Computed values

When Te-site Sb (SbTe) (site 1 of 3) in monoclinic Pb8Se3Te5 (No. 10) (sublattice concentration 1/10) is calculated with r2SCAN (remark: doubtful), the energy of substitution is 1.48 eV. When the tetragonal MgZr2Ti(110) surface (No. 123) (6.4-Å-thick slab) is calculated with HISS, the computed bandgap energy is 0.00 eV.